First-principles data

Formula & Case & Functional & Remark & Log10 of the rate of crossing the barrier in s⁻¹ (from the gas at 1 Torr, per free site, 400 °C) & Log10 of the rate of crossing the barrier in s⁻¹ (from the gas at 1 Torr, per free site, 600 °C) & Log10 of the rate of crossing the barrier in s⁻¹ (from the gas at 1 Torr, per free site, 800 °C) & Log10 of the rate of crossing the barrier in s⁻¹ (from the gas at 1 Torr, per free site, 1000 °C) & Log10 of the rate constant of crossing the barrier in s⁻¹ (from the adsorbed state, 400 °C) & Log10 of the rate constant of crossing the barrier in s⁻¹ (from the adsorbed state, 600 °C) \\
\hline
hydrogen-passivated (2×1) reconstruction of the silicon (001) surface, outside the reaction site & reaction SiH3Cl(g) → SiH3* + Cl* (dissociative adsorption) at the two atoms of one dimer (bare Si and bare Si), 2.36 nm² simulation cell & transition-state theory on rev-vdW-DF2//r²SCAN+rVV10 & r2SCAN+rVV10 missed its lab check on barriers & 3.0 & 2.8 & 2.7 & 2.7 & 11.0 & 11.3 \\